{"compound": "Sr2MgPd3Ge4", "space_group": "P-4m2", "system": "Mg_Ge^{0} center (site 1 of 3), 30-atom supercell, referenced to the pure elements", "method": "r²SCAN", "energy of formation [eV]": -0.22}
{"compound": "HfTa7C8", "space_group": "P2/m", "system": "Hf_Ta^{0} center (site 1 of 5), 32-atom supercell, referenced to the pure elements", "method": "PET-OMat-S (machine-learned potential)", "energy of formation [eV]": -0.96}
{"compound": "Ti2NbMn3", "space_group": "P4/mmm", "system": "Vac_Mn^{0} center (next to 8 Ti), 24-atom supercell, referenced to the pure elements", "method": "PBEsol", "energy of formation [eV]": 2.11}
{"compound": "Cd3Zn3S4Se2", "space_group": "P1", "system": "Se_S^{0} center (site 1 of 2), 36-atom supercell, referenced to the pure elements", "method": "r²SCAN+rVV10", "remark": "doubtful: it includes the strain energy of another functional's geometry", "energy of formation [eV]": 0.30}
{"compound": "Ca3Au4Zn7", "space_group": "P-1", "system": "Zn_Au^{0} center (5-fold site), 28-atom supercell, referenced to the pure elements", "method": "HSE06", "remark": "doubtful: it includes the strain energy of another functional's geometry", "energy of formation [eV]": 0.95}
{"compound": "YPdAs", "space_group": "P31m", "system": "Vac_As^{0} center (next to 3 Pd and 6 Y), 27-atom supercell, referenced to the pure elements", "method": "LDA", "remark": "doubtful: it includes the strain energy of another functional's geometry", "energy of formation [eV]": 4.44}
{"compound": "Mo6PtGa", "space_group": "Pm-3", "system": "Vac_Pt^{0} center, 32-atom supercell, referenced to the pure elements", "method": "HSE06", "remark": "doubtful: it includes the strain energy of another functional's geometry", "energy of formation [eV]": 4.73}
{"compound": "LaTe2S", "system": "neutral Te vacancy in a sheet, 32-atom cell, from the pure elements", "method": "r²SCAN+SOC", "remark": "doubtful: it includes the strain energy of another functional's geometry", "energy of formation [eV]": 0.43}
{"compound": "Nb2Pd9Bi", "space_group": "P4/mmm", "system": "Vac_Pd^{0} center (site 4 of 4), 24-atom supercell, referenced to the pure elements", "method": "PBEsol", "energy of formation [eV]": 1.48}
{"compound": "Sc3Cu6Ga5", "space_group": "C2/m", "system": "Vac_Sc^{0} center (12-fold site), 28-atom supercell, referenced to the pure elements", "method": "MACE-MPA-0 (machine-learned potential)", "energy of formation [eV]": 2.48}
{"compound": "Ti4ZnN2", "space_group": "Cmcm", "system": "Vac_Ti^{0} center (3-fold site), 42-atom supercell, referenced to the pure elements", "method": "HSE06", "remark": "doubtful: it includes the strain energy of another functional's geometry", "energy of formation [eV]": 3.18}
{"compound": "Ti5GeSi2", "space_group": "Ama2", "system": "Si_i^{0} center, 32-atom supercell, referenced to the pure elements", "method": "PBEsol", "energy of formation [eV]": -0.50}